DFT results

We ran r2SCAN+rVV10 on the etch step (*Si)2(*SiH)Si(OH) + HF(g) → (*Si)2(*SiH)SiF + H2O(g) (HF replacing OH) on Si(100)-(2×1), with one OH and one H on each dimer, and every OH on the same side of the row (1.18 nm² cell) and found that its length of the new Si-F bond in the product is 1.62 Å.

We ran r2SCAN+rVV10 on the etch step (*O)2SiF(OH) + HF(g) + HF(g) → (*O)2SiF2 + HF(g) + H2O(g) (HF replacing OH, with a second HF as the proton's relay) on amorphous SiO2 surface with an OH density of 4.1 nm⁻² (reactant-state bonds at one Si centre: r(Si–F) = 1.59 Å, r(Si–O) = 1.59/1.61/1.63 Å, cell area = 1.45 nm²) (remark: one patch of a glass that a learned potential made; one site of one small amorphous model; the reference surface relaxed to a lower form; the surface is metastable, as it has a lower form) and found that its length of the new Si-F bond in the product is 1.58 Å.